Calculated properties

crystal  space group  case  theory  remark  ionisation energy [eV]
FeGeOSe  Pca21  two-dimensional crystal, thickness of 2 layers  HSEsol  not the ground state; doubtful: the cells may differ in a second way, such as a distortion that only some of them made, so their differences needn't come from the stated change  5.14
CdZn2O3 (cadmium zinc oxide)  Cc  (010) slab, slab thickness = 10.1 Å  HISS  -  6.87
Ag2CdGeS4(100)  I-42m  slab thickness = 11.2 Å  r²SCAN  -  6.40
Al4N3P(11-20)  P3m1  slab thickness = 4.9 Å  PBEsol  -  5.12